Simulation summary

- Sc3Ge2N3O4 (I-4m2): SevenNet-0 (machine-learned potential) mean atomic volume 10.8 A^3/atom